DFT results

| Formula | Symmetry | Case | Method | Remark | ¹⁷⁷Hf isotropic hyperfine parameter a_iso [MHz] | ¹⁷⁷Hf dipolar HFC A_dip (A∥ = A_iso + 2A_dip) [MHz] |
|---|---|---|---|---|---|---|
| monoclinic hafnia | P2₁/c, No. 14 | complex formed by an oxygen self-interstitial and an interstitial hydrogen atom, charge 0, spin 1/2, about C1 symmetry, nucleus: Hf with 8 O at 2.04 to 2.30 Å, 2.18 Å from the atom with the most spin | r2SCAN on HSE06 geometries | this charge is never the stable one; the isotropic part lacks core polarization | -22.1 | -0.86 |